formula	space group	functional	inverse screening length μ [Å⁻¹]
ordered Cd0.8Zn0.2Te	R3m	a fit to the RPA's screening (on r²SCAN's bands)	1.13